Crystal & Symmetry & Functional & Result \\
\hline
MgLaCuP2 & No. 156 & DFT-r2SCAN & elastic constant C13 52.51 GPa; elastic constant C33 132.1 GPa; elastic constant C44 43.35 GPa; Poisson's ratio (Hill average) 0.260; longitudinal speed of sound in a polycrystal 5.561 km/s; transverse speed of sound in a polycrystal 3.166 km/s \\
Sc2MnCo2Sn & No. 164 & DFT-PBEsol & elastic constant C13 60.13 GPa; elastic constant C33 210.3 GPa; elastic constant C44 53.69 GPa; largest spin moment on one atom 2.946 μB; Poisson's ratio (Hill average) 0.279; longitudinal speed of sound in a polycrystal 5.100 km/s \\
ZrAuAg2 & No. 119 & DFT-PBEsol & elastic constant C13 140.1 GPa; elastic constant C33 151.9 GPa; elastic constant C44 77.23 GPa; Drude plasma energy (mean over directions) 4.551 eV; Drude plasma energy (in the basal plane) 4.864 eV; Drude plasma energy (along c) 3.851 eV \\
CsBe4As3 & P4/mmm & DFT-r2SCAN & elastic constant C13 22.34 GPa; elastic constant C33 79.43 GPa; elastic constant C44 33.06 GPa; Poisson's ratio (Hill average) 0.200; longitudinal speed of sound in a polycrystal 4.792 km/s; transverse speed of sound in a polycrystal 2.933 km/s \\
HfZnGa2 & No. 123 & DFT (LDA) & elastic constant C13 79.25 GPa; elastic constant C33 241.4 GPa; elastic constant C44 72.06 GPa; Poisson's ratio (Hill average) 0.254; longitudinal speed of sound in a polycrystal 4.687 km/s; transverse speed of sound in a polycrystal 2.693 km/s \\
CuCo5 & P-62m & DFT-r2SCAN & elastic constant C13 122.8 GPa; elastic constant C33 385.3 GPa; elastic constant C44 85.14 GPa; largest spin moment on one atom 1.851 μB; Poisson's ratio (Hill average) 0.324; longitudinal speed of sound in a polycrystal 5.968 km/s \\
ScYN2 & No. 129 & DFT-r2SCAN & elastic constant C13 92.75 GPa; elastic constant C33 359.3 GPa; elastic constant C44 144.6 GPa; Poisson's ratio (Hill average) 0.194; longitudinal speed of sound in a polycrystal 8.500 km/s; transverse speed of sound in a polycrystal 5.238 km/s \\
AlB4N5 & R3m & DFT-PBEsol & elastic constant C13 93.65 GPa; elastic constant C33 869.2 GPa; elastic constant C44 178.8 GPa; Poisson's ratio (Hill average) 0.200; Vickers hardness (empirical estimate) 36.55 GPa; longitudinal speed of sound in a polycrystal 13.68 km/s \\
K3AuI2 & No. 139 & HISS+SOC & elastic constant C13 3.28 GPa; elastic constant C33 26.42 GPa; elastic constant C44 3.52 GPa; Poisson's ratio (Hill average) 0.277; longitudinal speed of sound in a polycrystal 2.288 km/s; transverse speed of sound in a polycrystal 1.271 km/s \\
La2PbTiO6 & No. 148 & DFT-PBEsol & elastic constant C13 43.40 GPa; elastic constant C33 146.1 GPa; elastic constant C44 32.22 GPa; Poisson's ratio (Hill average) 0.322; longitudinal speed of sound in a polycrystal 4.742 km/s; transverse speed of sound in a polycrystal 2.432 km/s \\
AuCu2Zn & No. 123 & DFT-PBEsol & elastic constant C13 140.6 GPa; elastic constant C33 185.6 GPa; elastic constant C44 69.80 GPa; Poisson's ratio (Hill average) 0.367; longitudinal speed of sound in a polycrystal 4.220 km/s; transverse speed of sound in a polycrystal 1.932 km/s \\
Ti2Si3C5 & No. 160 & DFT-PBEsol & elastic constant C13 102.5 GPa; elastic constant C33 400.6 GPa; elastic constant C44 44.20 GPa; Poisson's ratio (Hill average) 0.309; longitudinal speed of sound in a polycrystal 9.418 km/s; transverse speed of sound in a polycrystal 4.952 km/s \\
MgGa2SnN4 & I-42m & DFT-PBEsol & elastic constant C13 127.8 GPa; elastic constant C33 223.7 GPa; elastic constant C44 115.2 GPa; Poisson's ratio (Hill average) 0.286; longitudinal speed of sound in a polycrystal 6.827 km/s; transverse speed of sound in a polycrystal 3.738 km/s \\
NaInS2 & No. 164 & DFT-PBEsol & elastic constant C13 20.63 GPa; elastic constant C33 89.83 GPa; elastic constant C44 19.62 GPa; Poisson's ratio (Hill average) 0.274; longitudinal speed of sound in a polycrystal 4.660 km/s; transverse speed of sound in a polycrystal 2.601 km/s \\
Lu2H2ClI3 & No. 156 & rVV10 & elastic constant C13 9.59 GPa; elastic constant C33 37.59 GPa; elastic constant C44 7.26 GPa; Poisson's ratio (Hill average) 0.269 \\
Zr2TiZn & P4/mmm & DFT-PBEsol & elastic constant C13 97.18 GPa; elastic constant C33 138.7 GPa; elastic constant C44 66.89 GPa; Poisson's ratio (Hill average) 0.336; longitudinal speed of sound in a polycrystal 4.970 km/s; transverse speed of sound in a polycrystal 2.468 km/s \\
Sc2O2S & No. 164 & DFT-PBEsol & elastic constant C13 97.21 GPa; elastic constant C33 247.5 GPa; elastic constant C44 96.26 GPa; Poisson's ratio (Hill average) 0.274; longitudinal speed of sound in a polycrystal 8.103 km/s; transverse speed of sound in a polycrystal 4.518 km/s \\
Li2HfI6 & No. 162 & rVV10 & elastic constant C13 6.67 GPa; elastic constant C33 28.15 GPa; elastic constant C44 5.87 GPa; Poisson's ratio (Hill average) 0.265 \\
CsBaAs & No. 129 & DFT-PBEsol & elastic constant C13 11.65 GPa; elastic constant C33 29.33 GPa; elastic constant C44 2.26 GPa; Poisson's ratio (Hill average) 0.342 \\
Mg2Cd2ZnTe5 & R3m & DFT-PBEsol & elastic constant C13 27.26 GPa; elastic constant C33 67.24 GPa; elastic constant C44 11.82 GPa; Poisson's ratio (Hill average) 0.344; longitudinal speed of sound in a polycrystal 3.437 km/s; transverse speed of sound in a polycrystal 1.675 km/s \\
AuAg2In & No. 119 & DFT-PBEsol & elastic constant C13 111.2 GPa; elastic constant C33 131.1 GPa; elastic constant C44 43.29 GPa; Drude plasma energy (mean over directions) 8.505 eV; Drude plasma energy (in the basal plane) 8.330 eV; Drude plasma energy (along c) 8.846 eV \\
KLiCdTe2 & No. 156 & DFT-PBEsol & elastic constant C13 13.16 GPa; elastic constant C33 35.23 GPa; elastic constant C44 12.79 GPa; Poisson's ratio (Hill average) 0.270; longitudinal speed of sound in a polycrystal 3.040 km/s; transverse speed of sound in a polycrystal 1.706 km/s \\
BaPbSO6 & No. 149 & DFT (LDA) & elastic constant C13 58.65 GPa; elastic constant C33 119.5 GPa; elastic constant C44 37.92 GPa; Poisson's ratio (Hill average) 0.339; longitudinal speed of sound in a polycrystal 4.994 km/s; transverse speed of sound in a polycrystal 2.462 km/s \\
Al4As2PSb & No. 82 & DFT-PBEsol & elastic constant C13 52.81 GPa; elastic constant C33 103.2 GPa; elastic constant C44 48.56 GPa; Poisson's ratio (Hill average) 0.272; Vickers hardness (empirical estimate) 5.680 GPa; longitudinal speed of sound in a polycrystal 5.769 km/s \\
Y2SiSe & No. 123 & DFT-PBEsol & elastic constant C13 20.41 GPa; elastic constant C33 204.2 GPa; elastic constant C44 34.54 GPa; Drude plasma energy (mean over directions) 3.096 eV; Drude plasma energy (in the basal plane) 3.051 eV; Drude plasma energy (along c) 3.185 eV \\
MgBeGe2As4 & No. 82 & DFT-PBEsol & elastic constant C13 49.35 GPa; elastic constant C33 101.0 GPa; elastic constant C44 44.55 GPa; Poisson's ratio (Hill average) 0.275; longitudinal speed of sound in a polycrystal 4.973 km/s; transverse speed of sound in a polycrystal 2.769 km/s \\
SrHOBr & No. 186 & DFT-PBEsol & elastic constant C13 20.14 GPa; elastic constant C33 62.50 GPa; elastic constant C44 10.02 GPa; Poisson's ratio (Hill average) 0.323; longitudinal speed of sound in a polycrystal 3.800 km/s; transverse speed of sound in a polycrystal 1.942 km/s \\
CsKH2I4 & I422 & DFT-PBEsol & elastic constant C13 6.15 GPa; elastic constant C33 11.41 GPa; elastic constant C44 3.55 GPa; Poisson's ratio (Hill average) 0.332; longitudinal speed of sound in a polycrystal 1.964 km/s; transverse speed of sound in a polycrystal 0.985 km/s \\
Ga3Al5As4P4 & R3m & DFT-PBEsol & elastic constant C13 39.99 GPa; elastic constant C33 154.4 GPa; elastic constant C44 38.86 GPa; Poisson's ratio (Hill average) 0.262; Vickers hardness (empirical estimate) 6.688 GPa; longitudinal speed of sound in a polycrystal 6.093 km/s \\
ScInSe2 & No. 166 & DFT-r2SCAN & elastic constant C13 27.04 GPa; elastic constant C33 85.03 GPa; elastic constant C44 25.30 GPa; Poisson's ratio (Hill average) 0.255; longitudinal speed of sound in a polycrystal 3.960 km/s; transverse speed of sound in a polycrystal 2.272 km/s \\
Na2ScBO4 & No. 82 & DFT-PBEsol & elastic constant C13 70.07 GPa; elastic constant C33 81.95 GPa; elastic constant C44 51.46 GPa; Poisson's ratio (Hill average) 0.318; longitudinal speed of sound in a polycrystal 6.590 km/s; transverse speed of sound in a polycrystal 3.408 km/s \\
ReInAl2 & No. 139 & DFT-PBEsol & elastic constant C13 95.16 GPa; elastic constant C33 238.4 GPa; elastic constant C44 69.85 GPa; Poisson's ratio (Hill average) 0.327 \\